Simulation summary

perovskite-type SrSnO3 ((110) film, -2% biaxial epitaxial strain, Pnma, apc ≤ bpc) was studied in LDA (remark: the same calculation in r2SCAN+rVV10 missed its lab check; r2SCAN+rVV10 missed a lab check of how strain shifts anatase's soft mode), where its soft-mode frequency along the a axis equals 219 cm-1, its soft-mode wavenumber along b equals 219 cm-1, its soft TO mode frequency for E ∥ c equals 161 cm-1, its proportion of the ionic dielectric response along a arising from the soft phonon equals 0.15, its soft-mode dielectric strength normalised to the sum over all polar phonons (E ∥ b) equals 0.15 and its proportion of the ionic dielectric response along c arising from the soft phonon equals 0.26.
Within LDA, the rutile polymorph of TiO2 ((110) film at +0.5% biaxial strain, space group Imma, the ideal rutile cell's axes a ≤ b) (remark: the same calculation in r2SCAN+rVV10 missed its lab check; its symmetry isn't settled; r2SCAN+rVV10 missed a lab check of how strain shifts anatase's soft mode; undoped rutile TiO2 comes out much too soft) is found to have a soft-mode frequency along the a axis of 103 cm-1, a soft-mode wavenumber along b of 103 cm-1, a soft TO mode frequency for E ∥ c of 73 cm-1, a proportion of the ionic dielectric response along a arising from the soft phonon of 0.55, a soft-mode dielectric strength normalised to the sum over all polar phonons (E ∥ b) of 0.55 and a proportion of the ionic dielectric response along c arising from the soft phonon of 0.50.
an anatase TiO2 supercell of 8 formula units with 2 Ti replaced by Ga and 2 H added interstitially (most stable configuration found, fully relaxed cell, P21 symmetry, ideal anatase axes with a ≤ b) was studied in PBEsol (remark: the same calculation in r2SCAN+rVV10 missed its lab check), where its soft-mode frequency along the a axis equals 248 cm-1, its soft-mode wavenumber along b equals 248 cm-1, its soft TO mode frequency for E ∥ c equals 291 cm-1, its proportion of the ionic dielectric response along a arising from the soft phonon equals 0.13, its soft-mode dielectric strength normalised to the sum over all polar phonons (E ∥ b) equals 0.13 and its proportion of the ionic dielectric response along c arising from the soft phonon equals 0.29.
Within r²SCAN+rVV10, rock-salt-structured MgO with Mg-site Be substitution (2 in 16 f.u.) ((111) epilayer with +2% biaxial strain, single SQS realization, P1 symmetry, pseudocubic lattice constants a ≤ b ≤ c) (remark: this method missed its lab check; r2SCAN+rVV10 missed a lab check of how strain shifts anatase's soft mode) is found to have a soft-mode frequency along the a axis of 389 cm-1, a soft-mode wavenumber along b of 389 cm-1, a soft TO mode frequency for E ∥ c of 382 cm-1, a proportion of the ionic dielectric response along a arising from the soft phonon of 0.11, a soft-mode dielectric strength normalised to the sum over all polar phonons (E ∥ b) of 0.11 and a proportion of the ionic dielectric response along c arising from the soft phonon of 0.14.
perovskite (SrTiO3)_4 containing 1 substitutional Hf at Ti positions (epitaxial (001) film, +3% in-plane biaxial strain, P2 symmetry, axes apc ≤ bpc) was studied in r²SCAN+rVV10 (remark: this method missed its lab check; for one orientation of the dopants; the cell is polar, so this may be a frozen ferroelectric's response; r2SCAN+rVV10 missed a lab check of how strain shifts anatase's soft mode; omits the quantum motion that keeps real SrTiO3 non-polar), where its soft-mode frequency along the a axis equals 64 cm-1, its soft-mode wavenumber along b equals 64 cm-1, its soft TO mode frequency for E ∥ c equals 38 cm-1, its proportion of the ionic dielectric response along a arising from the soft phonon equals 0.20, its soft-mode dielectric strength normalised to the sum over all polar phonons (E ∥ b) equals 0.20 and its proportion of the ionic dielectric response along c arising from the soft phonon equals 0.27.
Within r²SCAN+rVV10, rock-salt-structured MgO with Mg-site Be substitution (4 in 16 f.u.) ((111) epilayer with -1% biaxial strain, single SQS realization, P1 symmetry, pseudocubic lattice constants a ≤ b ≤ c) (remark: this method missed its lab check; for one orientation of the dopants; r2SCAN+rVV10 missed a lab check of how strain shifts anatase's soft mode) is found to have a soft-mode frequency along the a axis of 400 cm-1, a soft-mode wavenumber along b of 377 cm-1, a soft TO mode frequency for E ∥ c of 409 cm-1, a proportion of the ionic dielectric response along a arising from the soft phonon of 0.11, a soft-mode dielectric strength normalised to the sum over all polar phonons (E ∥ b) of 0.08 and a proportion of the ionic dielectric response along c arising from the soft phonon of 0.07.
perovskite-type CaTiO3 (coherently strained (110) film, biaxial ε∥ = 0%, P-1 symmetry, referred to pseudocubic axes with b ≥ a) was studied in LDA (remark: the same calculation in r2SCAN+rVV10 missed its lab check; r2SCAN+rVV10 missed a lab check of how strain shifts anatase's soft mode), where its soft-mode frequency along the a axis equals 101 cm-1, its soft-mode wavenumber along b equals 101 cm-1, its soft TO mode frequency for E ∥ c equals 101 cm-1, its proportion of the ionic dielectric response along a arising from the soft phonon equals 0.13, its soft-mode dielectric strength normalised to the sum over all polar phonons (E ∥ b) equals 0.51 and its proportion of the ionic dielectric response along c arising from the soft phonon equals 0.26.
Si-doped anatase TiO2 (1 Si replacing Ti per 8 f.u.) ((101) film at +2% biaxial strain, space group Cm, the ideal anatase cell's axes) was studied in LDA (remark: the same calculation in r2SCAN+rVV10 missed its lab check; r2SCAN+rVV10 missed a lab check of how strain shifts anatase's soft mode), where its soft-mode frequency along the a axis equals 288 cm-1, its soft-mode wavenumber along b equals 151 cm-1, its soft TO mode frequency for E ∥ c equals 233 cm-1, its proportion of the ionic dielectric response along a arising from the soft phonon equals 0.24, its soft-mode dielectric strength normalised to the sum over all polar phonons (E ∥ b) equals 0.14 and its proportion of the ionic dielectric response along c arising from the soft phonon equals 0.10.
a rutile cell of 8 TiO2 formula units with 2 Ti replaced with Sc and 1 O atom removed (lowest-energy configuration found, (101) film coherently strained to RuO2, space group P1, ideal rutile axes) was studied in LDA (remark: the same calculation in r2SCAN+rVV10 missed its lab check; r2SCAN+rVV10 missed a lab check of how strain shifts anatase's soft mode; undoped rutile TiO2 comes out much too soft), where its soft-mode frequency along the a axis equals 222 cm-1, its soft-mode wavenumber along b equals 222 cm-1, its soft TO mode frequency for E ∥ c equals 279 cm-1, its proportion of the ionic dielectric response along a arising from the soft phonon equals 0.15, its soft-mode dielectric strength normalised to the sum over all polar phonons (E ∥ b) equals 0.19 and its proportion of the ionic dielectric response along c arising from the soft phonon equals 0.21.
perovskite-type NdLuO3 (orthorhombic Pnma, fully relaxed, pseudocubic setting with a ≤ b ≤ c) was studied in LDA (remark: the same calculation in r2SCAN+rVV10 missed its lab check), where its soft-mode frequency along the a axis equals 141 cm-1, its soft-mode wavenumber along b equals 141 cm-1, its soft TO mode frequency for E ∥ c equals 93 cm-1, its proportion of the ionic dielectric response along a arising from the soft phonon equals 0.17, its soft-mode dielectric strength normalised to the sum over all polar phonons (E ∥ b) equals 0.17 and its proportion of the ionic dielectric response along c arising from the soft phonon equals 0.31.
Within r²SCAN+rVV10, In/Sb co-substituted rutile TiO2 (2 In and 2 Sb per 8 f.u., each replacing one Ti) (most stable configuration found, fully relaxed, C2/m symmetry, ideal rutile axes, a ≤ b) (remark: this method missed its lab check; functionals disagree on whether it's polar; undoped rutile TiO2 comes out much too soft) is found to have a soft-mode frequency along the a axis of 21 cm-1, a soft-mode wavenumber along b of 21 cm-1, a soft TO mode frequency for E ∥ c of 21 cm-1, a proportion of the ionic dielectric response along a arising from the soft phonon of 0.12, a soft-mode dielectric strength normalised to the sum over all polar phonons (E ∥ b) of 0.12 and a proportion of the ionic dielectric response along c arising from the soft phonon of 0.99.
perovskite (BaTiO3)_8 containing 1 substitutional Ca at Ba positions (fully relaxed, R3m, pseudocubic setting, a ≤ b ≤ c) was studied in r²SCAN+rVV10 (remark: this method missed its lab check; functionals give different space groups; the cell is polar, so this may be a frozen ferroelectric's response), where its soft-mode frequency along the a axis equals 77 cm-1, its soft-mode wavenumber along b equals 77 cm-1, its soft TO mode frequency for E ∥ c equals 77 cm-1, its proportion of the ionic dielectric response along a arising from the soft phonon equals 0.28, its soft-mode dielectric strength normalised to the sum over all polar phonons (E ∥ b) equals 0.28 and its proportion of the ionic dielectric response along c arising from the soft phonon equals 0.28.
Within PBEsol, anatase TiO2 with 1 Sn for Ti in 8 formula units (stress-free, space group P-42m, the ideal anatase cell's axes a ≤ b) (remark: the same calculation in r2SCAN+rVV10 missed its lab check) is found to have a soft-mode frequency along the a axis of 113 cm-1, a soft-mode wavenumber along b of 113 cm-1, a soft TO mode frequency for E ∥ c of 294 cm-1, a proportion of the ionic dielectric response along a arising from the soft phonon of 0.21, a soft-mode dielectric strength normalised to the sum over all polar phonons (E ∥ b) of 0.21 and a proportion of the ionic dielectric response along c arising from the soft phonon of 0.34.
Al/Sb co-substituted rutile TiO2 (2 Al and 2 Sb per 8 f.u., each replacing one Ti) (lowest arrangement found, stress-free, space group Cmmm, the ideal rutile cell's axes a ≤ b) was studied in PBEsol (remark: the same calculation in r2SCAN+rVV10 missed its lab check; undoped rutile TiO2 comes out much too soft), where its soft-mode frequency along the a axis equals 197 cm-1, its soft-mode wavenumber along b equals 197 cm-1, its soft TO mode frequency for E ∥ c equals 118 cm-1, its proportion of the ionic dielectric response along a arising from the soft phonon equals 0.16, its soft-mode dielectric strength normalised to the sum over all polar phonons (E ∥ b) equals 0.16 and its proportion of the ionic dielectric response along c arising from the soft phonon equals 0.77.
Within LDA, CaO with the sodium chloride structure (stress-free, space group Fm-3m, pseudocubic axes a ≤ b ≤ c) (remark: the same calculation in r2SCAN+rVV10 missed its lab check) is found to have a soft-mode frequency along the a axis of 291 cm-1, a soft-mode wavenumber along b of 291 cm-1, a soft TO mode frequency for E ∥ c of 291 cm-1, a proportion of the ionic dielectric response along a arising from the soft phonon of 1, a soft-mode dielectric strength normalised to the sum over all polar phonons (E ∥ b) of 1 and a proportion of the ionic dielectric response along c arising from the soft phonon of 1.
perovskite CaTiO3 with 5 Sn for Ti in 8 formula units (one quasi-random cell, stress-free, space group P1, pseudocubic axes a ≤ b ≤ c) was studied in LDA (remark: the same calculation in r2SCAN+rVV10 missed its lab check; the cell is polar, so this may be a frozen ferroelectric's response), where its soft-mode frequency along the a axis equals 111 cm-1, its soft-mode wavenumber along b equals 211 cm-1, its soft TO mode frequency for E ∥ c equals 215 cm-1, its proportion of the ionic dielectric response along a arising from the soft phonon equals 0.22, its soft-mode dielectric strength normalised to the sum over all polar phonons (E ∥ b) equals 0.12 and its proportion of the ionic dielectric response along c arising from the soft phonon equals 0.09.
a periodic (001) heterostructure of alternating B1-phase SrO and BaO layers (repeated bilayers of 2 and 1 cation planes, free of stress, I4/mmm symmetry, pseudocubic axes chosen so that a ≤ b) was studied in LDA (remark: the same calculation in r2SCAN+rVV10 missed its lab check), where its soft-mode frequency along the a axis equals 145 cm-1, its soft-mode wavenumber along b equals 145 cm-1, its soft TO mode frequency for E ∥ c equals 78 cm-1, its proportion of the ionic dielectric response along a arising from the soft phonon equals 0.84, its soft-mode dielectric strength normalised to the sum over all polar phonons (E ∥ b) equals 0.84 and its proportion of the ionic dielectric response along c arising from the soft phonon equals 0.96.
Within PBEsol, perovskite SrTiO3 with 1 Al for Ti and 1 Ta for Ti in 4 formula units (lowest arrangement found, stress-free, space group P4/m, pseudocubic axes a ≤ b ≤ c) (remark: the same calculation in r2SCAN+rVV10 missed its lab check; omits the quantum motion that keeps real SrTiO3 non-polar) is found to have a soft-mode frequency along the a axis of 98 cm-1, a soft-mode wavenumber along b of 98 cm-1, a soft TO mode frequency for E ∥ c of 67 cm-1, a proportion of the ionic dielectric response along a arising from the soft phonon of 0.13, a soft-mode dielectric strength normalised to the sum over all polar phonons (E ∥ b) of 0.13 and a proportion of the ionic dielectric response along c arising from the soft phonon of 0.92.
rutile TiO2 with 1 Ge for Ti in 8 formula units ((001) film at -2% biaxial strain, space group C2/m, the ideal rutile cell's axes a ≤ b) was studied in r²SCAN+rVV10 (remark: this method missed its lab check; r2SCAN+rVV10 missed a lab check of how strain shifts anatase's soft mode; undoped rutile TiO2 comes out much too soft), where its soft-mode frequency along the a axis equals 90 cm-1, its soft-mode wavenumber along b equals 90 cm-1, its soft TO mode frequency for E ∥ c equals 113 cm-1, its proportion of the ionic dielectric response along a arising from the soft phonon equals 0.10, its soft-mode dielectric strength normalised to the sum over all polar phonons (E ∥ b) equals 0.10 and its proportion of the ionic dielectric response along c arising from the soft phonon equals 0.29.
anatase TiO2 with 2 Al for Ti and 1 O vacancy in 8 formula units (lowest arrangement found, stress-free, space group P-1, the ideal anatase cell's axes a ≤ b) was studied in r²SCAN+rVV10 (remark: this method missed its lab check; the anatase cell is partly reconstructed; a lower form of the anatase cell exists), where its soft-mode frequency along the a axis equals 368 cm-1, its soft-mode wavenumber along b equals 87 cm-1, its soft TO mode frequency for E ∥ c equals 87 cm-1, its proportion of the ionic dielectric response along a arising from the soft phonon equals 0.15, its soft-mode dielectric strength normalised to the sum over all polar phonons (E ∥ b) equals 0.15 and its proportion of the ionic dielectric response along c arising from the soft phonon equals 0.13.
Within r²SCAN+rVV10, rutile TiO2 with 1 Sr for Ti and 2 interstitial H in 8 formula units (lowest arrangement found, stress-free, space group Cm, the ideal rutile cell's axes a ≤ b) (remark: this method missed its lab check; the rutile cell is partly reconstructed; functionals disagree on how polar it is; undoped rutile TiO2 comes out much too soft) is found to have a soft-mode frequency along the a axis of 48 cm-1, a soft-mode wavenumber along b of 48 cm-1, a soft TO mode frequency for E ∥ c of 160 cm-1, a proportion of the ionic dielectric response along a arising from the soft phonon of 0.24, a soft-mode dielectric strength normalised to the sum over all polar phonons (E ∥ b) of 0.15 and a proportion of the ionic dielectric response along c arising from the soft phonon of 0.11.
Within PBEsol, perovskite SrHfO3 with 2 Ca for Sr in 8 formula units (one quasi-random cell, stress-free, space group P21/m, pseudocubic axes a ≤ b ≤ c) (remark: the same calculation in r2SCAN+rVV10 missed its lab check) is found to have a soft-mode frequency along the a axis of 91 cm-1, a soft-mode wavenumber along b of 140 cm-1, a soft TO mode frequency for E ∥ c of 186 cm-1, a proportion of the ionic dielectric response along a arising from the soft phonon of 0.12, a soft-mode dielectric strength normalised to the sum over all polar phonons (E ∥ b) of 0.11 and a proportion of the ionic dielectric response along c arising from the soft phonon of 0.13.
Within r²SCAN+rVV10, Al/Ta co-substituted rutile TiO2 (1 Al and 1 Ta per 8 f.u., each replacing one Ti) (most stable configuration found, (110)-oriented film, 0% in-plane biaxial strain, Cm symmetry, axes of the ideal rutile cell, a ≤ b) (remark: this method missed its lab check; for one orientation of the dopants; the cell is polar, so this may be a frozen ferroelectric's response; r2SCAN+rVV10 missed a lab check of how strain shifts anatase's soft mode; undoped rutile TiO2 comes out much too soft) is found to have a soft-mode frequency along the a axis of 116 cm-1, a soft-mode wavenumber along b of 116 cm-1, a soft TO mode frequency for E ∥ c of 116 cm-1, a proportion of the ionic dielectric response along a arising from the soft phonon of 0.20, a soft-mode dielectric strength normalised to the sum over all polar phonons (E ∥ b) of 0.20 and a proportion of the ionic dielectric response along c arising from the soft phonon of 0.12.
Sc-doped rutile TiO2 with 1 Sc replacing Ti and 1 interstitial H per 8 formula units (most stable ordering identified (P1), optimized at zero stress, undistorted rutile axes labeled so that a ≤ b) was studied in PBEsol (remark: the same calculation in r2SCAN+rVV10 missed its lab check; undoped rutile TiO2 comes out much too soft), where its soft-mode frequency along the a axis equals 71 cm-1, its soft-mode wavenumber along b equals 166 cm-1, its soft TO mode frequency for E ∥ c equals 97 cm-1, its proportion of the ionic dielectric response along a arising from the soft phonon equals 0.20, its soft-mode dielectric strength normalised to the sum over all polar phonons (E ∥ b) equals 0.47 and its proportion of the ionic dielectric response along c arising from the soft phonon equals 0.14.
Ruddlesden-Popper-type Sr3Ti2O7 ((001) film at +3% biaxial strain, space group Cmc21, the ideal Ruddlesden-Popper cell's axes a ≤ b) was studied in r²SCAN+rVV10 (remark: this method missed its lab check; the cell is polar, so this may be a frozen ferroelectric's response; r2SCAN+rVV10 missed a lab check of how strain shifts anatase's soft mode), where its soft-mode frequency along the a axis equals 122 cm-1, its soft-mode wavenumber along b equals 122 cm-1, its soft TO mode frequency for E ∥ c equals 197 cm-1, its proportion of the ionic dielectric response along a arising from the soft phonon equals 0.38, its soft-mode dielectric strength normalised to the sum over all polar phonons (E ∥ b) equals 0.38 and its proportion of the ionic dielectric response along c arising from the soft phonon equals 0.27.
Within r²SCAN+rVV10, perovskite (BaTiO3)_8 containing 7 substitutional Hf at Ti positions (one quasi-random cell, stress-free, space group Pm-3m, pseudocubic axes a ≤ b ≤ c) (remark: this method missed its lab check) is found to have a soft-mode frequency along the a axis of 62 cm-1, a soft-mode wavenumber along b of 62 cm-1, a soft TO mode frequency for E ∥ c of 62 cm-1, a proportion of the ionic dielectric response along a arising from the soft phonon of 0.72, a soft-mode dielectric strength normalised to the sum over all polar phonons (E ∥ b) of 0.72 and a proportion of the ionic dielectric response along c arising from the soft phonon of 0.72.
Within r²SCAN+rVV10, a (110) superlattice of rutile TiO2 and SiO2 (2 and 1 cation planes in turn, stress-free, space group Cmcm, the ideal rutile cell's axes a ≤ b) (remark: this method missed its lab check; functionals give different space groups; one mode may be slightly unstable; undoped rutile TiO2 comes out much too soft) is found to have a soft-mode frequency along the a axis of 216 cm-1, a soft-mode wavenumber along b of 216 cm-1, a soft TO mode frequency for E ∥ c of 90 cm-1, a proportion of the ionic dielectric response along a arising from the soft phonon of 0.32, a soft-mode dielectric strength normalised to the sum over all polar phonons (E ∥ b) of 0.32 and a proportion of the ionic dielectric response along c arising from the soft phonon of 0.65.
Within PBEsol, rutile TiO2 with 1 Mg for Ti and 2 Ta for Ti in 16 formula units (lowest arrangement found, stress-free, space group Cm, the ideal rutile cell's axes a ≤ b) (remark: the same calculation in r2SCAN+rVV10 missed its lab check; the rutile cell can't hold a distortion that may lower it; functionals disagree on how polar it is; the cell is polar, so this may be a frozen ferroelectric's response; undoped rutile TiO2 comes out much too soft) is found to have a soft-mode frequency along the a axis of 58 cm-1, a soft-mode wavenumber along b of 58 cm-1, a soft TO mode frequency for E ∥ c of 109 cm-1, a proportion of the ionic dielectric response along a arising from the soft phonon of 0.11, a soft-mode dielectric strength normalised to the sum over all polar phonons (E ∥ b) of 0.11 and a proportion of the ionic dielectric response along c arising from the soft phonon of 0.43.
Within LDA, a rutile cell of 8 TiO2 formula units with 2 Ti replaced with La and 1 O atom removed (lowest-energy configuration found, (101) film coherently strained to SnO2, space group P1, ideal rutile axes) (remark: the same calculation in r2SCAN+rVV10 missed its lab check; the rutile cell is probably only metastable; the rutile cell is partly reconstructed; for one orientation of the dopants; r2SCAN+rVV10 missed a lab check of how strain shifts anatase's soft mode; undoped rutile TiO2 comes out much too soft) is found to have a soft-mode frequency along the a axis of 166 cm-1, a soft-mode wavenumber along b of 102 cm-1, a soft TO mode frequency for E ∥ c of 314 cm-1, a proportion of the ionic dielectric response along a arising from the soft phonon of 0.16, a soft-mode dielectric strength normalised to the sum over all polar phonons (E ∥ b) of 0.14 and a proportion of the ionic dielectric response along c arising from the soft phonon of 0.09.
the 8-formula-unit perovskite CaTiO3 cell containing 2 Ga in place of Ti and 1 vacant O site (configuration: lowest-energy found, stress: none, space group: Pm, axes: pseudocubic (a ≤ b ≤ c)) was studied in LDA (remark: the same calculation in r2SCAN+rVV10 missed its lab check; the cell is polar, so this may be a frozen ferroelectric's response), where its soft-mode frequency along the a axis equals 120 cm-1, its soft-mode wavenumber along b equals 139 cm-1, its soft TO mode frequency for E ∥ c equals 102 cm-1, its proportion of the ionic dielectric response along a arising from the soft phonon equals 0.15, its soft-mode dielectric strength normalised to the sum over all polar phonons (E ∥ b) equals 0.15 and its proportion of the ionic dielectric response along c arising from the soft phonon equals 0.29.
Within PBEsol, a rutile TiO2 supercell (8 formula units) with 1 Sn substituting for Ti (fully strained epitaxial (101) film on SnO2, P1 phase, ideal rutile axes) (remark: the same calculation in r2SCAN+rVV10 missed its lab check; for one orientation of the dopants; the cell is polar, so this may be a frozen ferroelectric's response; r2SCAN+rVV10 missed a lab check of how strain shifts anatase's soft mode; undoped rutile TiO2 comes out much too soft) is found to have a soft-mode frequency along the a axis of 79 cm-1, a soft-mode wavenumber along b of 79 cm-1, a soft TO mode frequency for E ∥ c of 102 cm-1, a proportion of the ionic dielectric response along a arising from the soft phonon of 0.23, a soft-mode dielectric strength normalised to the sum over all polar phonons (E ∥ b) of 0.12 and a proportion of the ionic dielectric response along c arising from the soft phonon of 0.42.
rutile TiO2 with 2 Y for Ti and 2 Cl for O in 8 formula units (lowest arrangement found, stress-free, space group Imma, the ideal rutile cell's axes a ≤ b) was studied in LDA (remark: the same calculation in r2SCAN+rVV10 missed its lab check; undoped rutile TiO2 comes out much too soft), where its soft-mode frequency along the a axis equals 94 cm-1, its soft-mode wavenumber along b equals 94 cm-1, its soft TO mode frequency for E ∥ c equals 216 cm-1, its proportion of the ionic dielectric response along a arising from the soft phonon equals 0.13, its soft-mode dielectric strength normalised to the sum over all polar phonons (E ∥ b) equals 0.13 and its proportion of the ionic dielectric response along c arising from the soft phonon equals 0.13.